At the r2SCAN+rVV10 level, ZrO2 with molybdenum on 12.5% of its cation sites and charge-compensating vacancies on 6.25% of its cation sites, in the polar orthorhombic Pca2_1 phase (σ = 0, single SQS configuration, Zr26Mo4O64) (remark: not checked against measurements) shows a calculated VBM–CBM gap (counting any defect levels) of 2.61 eV.

According to DFT (PBEsol), antipolar orthorhombic Pbca HfO2 with a silicon cation fraction of 6.25% (ε_xx = ε_yy = +1% referred to the polar phase's (111) plane, this phase's own lowest-energy orientation, one SQS realization, Hf30Si2O64) (remark: not checked against measurements) has a calculated VBM–CBM gap (counting any defect levels) of 3.81 eV.